Calculated properties

| formula | symmetry | method | result |
|---|---|---|---|
| orthorhombic Zn2SnCd2Te5 | Imm2, #44 | HSE06 hybrid DFT | computed direct gap Eg,dir 1.796 eV |
| orthorhombic CuLi4NF2 | Immm, #71 | DD-PBE0 | computed VBM–CBM gap 2.51 eV |
| K2CaTiS4 | P2/m | r2SCAN meta-GGA | volume per atom 23.6 A^3/atom |
| InGeS3 | C2/m | r²SCAN+D3(BJ) | volume per atom 22.6 A^3/atom |